{"compound": "InAl3As4", "space_group": "P-43m", "system": "Ni on In's site, an ordered alloy", "method": "DD-RSH-CAM", "dNN(Ni–As) at q = 0 [Å]": 2.48, "Ni displacement from the ideal lattice site, charge state 0 [Å]": 0.04, "dNN(Ni–As) at q = -1 [Å]": 2.46, "Ni displacement from the ideal lattice site, charge state -1 [Å]": 0.11}
{"compound": "gallium arsenide (GaAs)", "system": "silicon on the arsenic site adjacent to an arsenic monovacancy, charge -1, spin 1/2, about C1 symmetry, nucleus: As with 4 Ga at 2.44 to 2.48 Å, 2.48 Å from the atom with the most spin", "method": "HSE06", "remark": "this charge is never the stable one; the isotropic part lacks core polarization; in a test radical the isotropic part was over 25% off the all-electron value", "⁷⁵As isotropic hyperfine coupling constant a_iso [MHz]": 119, "axial hyperfine interaction parameter b for ⁷⁵As (where A∥ = a + 2b) [MHz]": 17.9}
{"compound": "α-cristobalite SiO2(101) with 4.9 single silanols per nm²", "system": "band of the C-C stretch of CH bonded to two C and Mg (mixed with the bend of CH bonded to two C and Mg; the higher in wavenumber of 2 such; 2 modes per cell) at the reacting site after the step O-SiMe3* + MgCp2 → O-Mg(C5H5)* + Si(C5H5)Me3 (earlier: SiMe3(NMe2) binds at O-H and loses NMe2 as HNMe2), 1.6 nm² cell", "method": "r²SCAN+rVV10", "remark": "such values missed their lab check in r2SCAN+rVV10; the product may have lower forms", "intensity-weighted band centre (harmonic) [cm^-1]": 1375, "ω_harm (D in place of H) [cm^-1]": 1345}
{"compound": "cleavage of the Ti–O bond by HF in water for the Ti(OH)F2-OTi(OH)3 cluster model of TiO2", "system": "3 added explicit waters, c(etchant) = 1 mol/L, via initial addition of the new group to the metal", "method": "ωB97M-V/SMD//B3LYP-D4", "remark": "this method missed its lab check; no saddle was found, so a constrained structure stands in for it; includes the metal's uptake of water; the metal may hold too few waters; forms with a further bridge, which can be much lower, were left out", "relative electronic energy of TS2 (Ti-O scission, separated reactants as zero) [kJ mol⁻¹]": -82.7}
{"compound": "perovskite KTaO3", "system": "(110) film at +2% biaxial strain, space group Cmm2, pseudocubic axes a ≤ b", "method": "PBEsol", "remark": "the same calculation in r2SCAN+rVV10 missed its lab check; the cell is polar, so this may be a frozen ferroelectric's response; r2SCAN+rVV10 missed a lab check of how strain shifts anatase's soft mode; the soft mode is very sensitive to the pseudopotentials", "wavenumber of the soft transverse optical phonon polarised along a [cm^-1]": 75, "soft TO mode frequency for E ∥ b [cm^-1]": 75, "soft-mode frequency (E ∥ c) [cm^-1]": 215, "soft-mode share of the a-axis lattice permittivity": 0.60, "relative weight of the soft mode in the phonon part of the permittivity (E ∥ b)": 0.60, "soft-mode dielectric strength normalised to the sum over all polar phonons (E ∥ c)": 0.91}
{"compound": "hydroxylated m-HfO2(-111) with terminal and bridging OH coverages of 2.3 and 2.3 nm⁻²", "system": "Cl atom (bonded to Si, and to Hf of the surface) of intact adsorbed SiCl2, surface coverage 0.76 nm⁻²", "method": "r²SCAN on r²SCAN+rVV10 geometries", "remark": "at best metastable, as a reacted form is lower", "Bader atomic charge q(Cl) in the electronic ground state [e]": -0.70, "Bader charge of Cl with the core hole (hole charge included) [e]": 0.00, "extra electrons in the adsorbate's Bader volumes with the core hole relative to the ground state (overestimate of charge transfer)": 0.18}
{"compound": "F/4H-SiC(11-20) at 11.2 F per nm², starting from the bare surface", "system": "reaction 1/2 F2(g) → F(surface), A = 1.07 nm² per surface cell", "method": "rev-vdW-DF2//r²SCAN+rVV10", "remark": "r2SCAN+rVV10 missed its lab check on metals; a rebuilt layer, which a real surface needn't reach", "average ΔE of reaction over the coverage range from zero to the present coverage [eV]": -4.37, "mean differential reaction energy over the coverage step from 7.5 per nm² to this coverage [eV]": -4.46}
{"compound": "H adatom on Si-terminated PtSi(011) (axes b < a < c) at an I precoverage of 6.3 nm⁻²", "system": "lateral cell area: 1.58 nm²", "method": "optB88-vdW//rev-vdW-DF2", "remark": "the same calculation in rev-vdW-DF2 missed its lab check on clean surfaces; the surface itself rearranges", "formation energy relative to H2(g) [eV]": 0.09, "ΔE_ads relative to the clean surface (positive = weaker adsorption) [eV]": 0.72}
{"compound": "α-Al2O3", "space_group": "R-3c", "system": "Si on Al's site next to interstitial O, charge -3", "method": "r2SCAN", "remark": "such values missed their lab check, which had only other elements", "ΔEB(Al 2p) w.r.t. perfect bulk (initial-state approx., 1 atom, 3.9 Å from defect center) [eV]": -1.75}
{"compound": "clean β-Ga2O3(010) surface", "system": "C atom (bonded to H and 2 C; one of 5 alike) of intact adsorbed aniline, surface coverage 0.73 nm⁻²", "method": "PBEsol ΔSCF on r²SCAN+rVV10 geometries", "remark": "not checked against measurements; the surface is metastable, as it has a lower form", "carbon 1s core-level binding-energy shift relative to C bonded to H and 2 C in gaseous aniline, a mean over 5 such atoms [eV]": 1.03}
{"compound": "gas-phase conversion of Al(C2H5)2I to Al(C2H5)I2 via protonolysis by HI with release of C2H6", "method": "transition-state theory with Eckart tunneling on ωB97M-V//ωB97X-D3(BJ)", "remark": "this method missed its lab check on rates", "log10 of the reaction efficiency k/k_coll at 100 °C in the high-pressure limit": -5.9, "log10 of the reaction efficiency k/k_coll at 200 °C in the high-pressure limit": -5.6, "log10 of the reaction efficiency k/k_coll at 300 °C in the high-pressure limit": -5.3, "log10 of the reaction efficiency k/k_coll at 400 °C in the high-pressure limit": -5.1}
{"compound": "gas-phase SiH2Cl2 activation by IrCl3 through oxidative addition to yield IrH(SiHCl2)Cl3", "method": "CCSD(T)//ωB97X-D3(BJ)", "remark": "the same calculation in ωB97M-V missed its lab check on transition metals' reaction enthalpies; a species has a lower, rearranged form; strong spin-orbit coupling is left out; a species is a high-lying triplet, not what would really form", "reaction enthalpy ΔHr (298 K) [kJ mol⁻¹]": -107.2}